First-principles data

ordered Al<sub>0.5</sub>Ga<sub>1.5</sub>Sn<sub>2</sub>O<sub>7</sub> (P1, #1) by SevenNet-0 (machine-learned potential) => lowest optical-branch frequency at the BZ center (negative for an imaginary mode) 72.13 cm^-1
Ba<sub>2</sub>MgMnO<sub>6</sub> (Fm-3m, #225) by CHGNet 0.3.0 (machine-learned potential) => lowest optical-branch frequency at the BZ center (negative for an imaginary mode) 91.01 cm^-1
C<sub>2</sub>H<sub>6</sub>O<sub>6</sub> (P2<sub>1</sub>/c, #14), at 6 GPa by rVV10 => lowest optical-branch frequency at the BZ center (negative for an imaginary mode) 60.35 cm^-1
In2GaAlSb4 (Amm2), -0.5% biaxial strain in the (001) plane by r²SCAN => lowest optical-branch frequency at the BZ center (negative for an imaginary mode) 34.43 cm^-1
SrSbS4 (P-1) by MACE-MPA-0 (machine-learned potential) (remark: doubtful: it relaxed to a cell whose proportions differ from the given one's by over 8%) => lowest optical-branch frequency at the BZ center (negative for an imaginary mode) 43.81 cm^-1
Ti<sub>5</sub>Ge<sub>3</sub>C (P6<sub>3</sub>/mcm, #193) by MACE-MPA-0 (machine-learned potential) => lowest optical-branch frequency at the BZ center (negative for an imaginary mode) 71.76 cm^-1
Cd6Co (R-3) by GGA-PBEsol => lowest optical-branch frequency at the BZ center (negative for an imaginary mode) 63.97 cm^-1
Fe2Co7 (P-62m) by PET-OMat-S (machine-learned potential) => lowest optical-branch frequency at the BZ center (negative for an imaginary mode) -106.0 cm^-1
CaAl<sub>2</sub>ZrO<sub>6</sub> (P4/mmm, #123) by MACE-MPA-0 (machine-learned potential) => lowest optical-branch frequency at the BZ center (negative for an imaginary mode) -204.6 cm^-1
RuNi<sub>6</sub>Cu (P4/mmm, #123) by MACE-MPA-0 (machine-learned potential) => lowest optical-branch frequency at the BZ center (negative for an imaginary mode) 131.5 cm^-1
InGa<sub>3</sub>Al<sub>2</sub>N<sub>6</sub> (C222, #21) by PET-OMAD-S (machine-learned potential) => lowest optical-branch frequency at the BZ center (negative for an imaginary mode) 138.1 cm^-1
LiAgIn<sub>2</sub>Se<sub>4</sub> (I-4, #82) by GGA-PBEsol => lowest optical-branch frequency at the BZ center (negative for an imaginary mode) 38.46 cm^-1
NbV<sub>2</sub>P (Cmcm, #63) by PET-OMat-S (machine-learned potential) => lowest optical-branch frequency at the BZ center (negative for an imaginary mode) 104.1 cm^-1
Sc<sub>2</sub>Rh<sub>4</sub>Pd<sub>2</sub>B (I4/mmm, #139) by MACE-MPA-0 (machine-learned potential) => lowest optical-branch frequency at the BZ center (negative for an imaginary mode) 90.44 cm^-1
Sc<sub>4</sub>AsS<sub>4</sub> (I4/m, #87) by MACE-MPA-0 (machine-learned potential) => lowest optical-branch frequency at the BZ center (negative for an imaginary mode) 79.23 cm^-1
Pb4Mg2Se5Te (P-3m1) by GGA-PBEsol => lowest optical-branch frequency at the BZ center (negative for an imaginary mode) 30.98 cm^-1
Pb<sub>3</sub>Be<sub>2</sub>S<sub>5</sub> (I4/mmm, #139) by GGA-PBEsol => lowest optical-branch frequency at the BZ center (negative for an imaginary mode) -366.1 cm^-1
Cu<sub>2</sub>MnSiSSe<sub>3</sub> (Cm, #8) by PET-OMat-S (machine-learned potential) => lowest optical-branch frequency at the BZ center (negative for an imaginary mode) 60.02 cm^-1
NaCu<sub>3</sub>Se<sub>2</sub> (R-3m, #166) by PET-OMat-S (machine-learned potential) => lowest optical-branch frequency at the BZ center (negative for an imaginary mode) 26.30 cm^-1
Ti<sub>2</sub>WCr<sub>3</sub> (P4/mmm, #123) by GGA-PBEsol => lowest optical-branch frequency at the BZ center (negative for an imaginary mode) 86.22 cm^-1
Cs<sub>2</sub>CaZn<sub>2</sub>Te<sub>4</sub> (C2/m, #12) by PET-OMat-S (machine-learned potential) => lowest optical-branch frequency at the BZ center (negative for an imaginary mode) 38.86 cm^-1
Zn<sub>8</sub>S<sub>3</sub>O<sub>2</sub>SeTe<sub>2</sub> (Pmm2, #25) by SevenNet-l3i5 (machine-learned potential) => lowest optical-branch frequency at the BZ center (negative for an imaginary mode) 22.00 cm^-1
BaSrAgBi (F-43m, #216) by GGA-PBEsol => lowest optical-branch frequency at the BZ center (negative for an imaginary mode) 51.29 cm^-1
BiGa<sub>3</sub>N<sub>4</sub> (Pmm2, #25) by PET-OMat-S (machine-learned potential) => lowest optical-branch frequency at the BZ center (negative for an imaginary mode) 79.87 cm^-1